[HSE] monoclinic Hg3Zn3Se2S4 (Cm): calculated band gap = 1.33 eV
[vdW-DF-C09] trigonal SnLiAs (P3m1): volume = 23.8 Å³/atom
[HSE] monoclinic CdZn3S2Se2 (Cm): density = 4.809 g/cm³, mean distance to the nearest neighbour = 2.406 Å, lattice constant a = 14.85 Å, lattice constant b = 4.008 Å, lattice constant c = 6.951 Å, β of the conventional cell = 117.6 °
[AM05] orthorhombic Co2LuGe2 (Fmmm): volume = 14.9 Å³/atom
[HSEsol] tetragonal VTiSi (P4/nmm), -2% uniaxial strain along [100]: calculated band gap = 0.00 eV
[r2SCAN+rVV10] trigonal MnScRbCl6 (P312): formation energy = -2.22 eV/atom
[r²SCAN] orthorhombic Ga2AlNAs2 (Imm2): lowest optical phonon at the zone centre (negative if imaginary) = 73.15 cm⁻¹
[r²SCAN] rhombohedral InB4NP4 (R3m) (remark: without LO-TO splitting): highest zone-center phonon = 962 cm-1